Computed values

Task: estimate the LDA result for C substituting for N (CN) (next to 3 In and 3 Sc) in ordered Sc0.75In0.25N (R-3m, #166) (C doping level: 25%) (remark: doubtful).
Answer: net spin moment of the cell 0.173 μB and largest spin moment on one atom 0.071 μB

Q: What does PBE give for a neutral F monovacancy (VF) in fluorite CaF2 (supercell of 48 atoms) (remark: doubtful)?
A: The net spin moment of the cell is 0.000 μB and the largest spin moment on one atom is 0.000 μB.